DFT results

InBa4O2 in Ima2, no. 46
functional: r2SCAN+rVV10
nearest neighbours (Ba–O): 2.58 Å
nearest neighbours (Ba–In): 3.72 Å

Mg3AsN in P4/mbm, no. 127
functional: DFT-r2SCAN
electron Frohlich coupling: 0.860
electron polaron binding: 38 meV
electron polaron mass: 0.36 m_e
hole Frohlich coupling: 1.01
hole polaron binding: 45 meV
hole polaron mass: 0.58 m_e

Ag2BaSiSeS3 in P1, no. 1
functional: DFT-r2SCAN
highest phonon frequency: 534 cm-1
highest longitudinal phonon frequency at gamma: 534 cm-1
mean phonon frequency: 180 cm-1
Debye temperature of the mean phonon frequency: 346 K
widest phonon gap: 98 cm-1
zero point energy: 33.6 meV/atom

Hf3Pt4Bi2Sb2 in I-42m
functional: r2SCAN+SOC
remark: The undoped crystal's own electrons and holes change the coefficient by 10 μV/K or more up to 10¹⁸ per cm³ at 600 K and up to 10¹⁹ at 900 K, and the second set's often at heavier doping and lower temperature too. Those values, of which some even have their sign reversed, hang on the gap, and on giving electrons and holes the same relaxation time. HSE06 gives these bands a gap of 0.71 eV
undoped conductivity over relaxation time (300 K): 5.8e-05 ×10¹⁸ per Ω m s
undoped conductivity over relaxation time (600 K): 0.031 ×10¹⁸ per Ω m s
undoped conductivity over relaxation time (900 K): 0.32 ×10¹⁸ per Ω m s

VAlMgO4 in Imma, no. 74
functional: DFT-HSE06
electronic permittivity: 3.58
refractive index: 1.89
birefringence: 0.083
reflectance below the gap: 0.095
electronic polarisability: 7.64 Å³ per formula unit

beryllium diphosphide (BeP2) in C2/c, no. 15
functional: DFT-r2SCAN
band gap's slope at 300 K (by thermal expansion): 0.01 meV/K
band gap's zero point shift (by thermal expansion): 9 meV
band gap's shift at 300 K (by thermal expansion): 10 meV

cubic magnesium phosphide
functional: DFT-r2SCAN
mean linear thermal expansion (1000 K): 11.0 ppm/K
mean linear thermal expansion (1300 K): 11.0 ppm/K

Be13Gd in Fm-3c, no. 226, Be 1s core level, reference: beryllium, in space group 194
functional: DFT-r2SCAN
binding energy from the Fermi level: 110.76 eV
binding energy shift: -1.04 eV
initial state part of the shift: -0.97 eV
screening part of the shift: -0.08 eV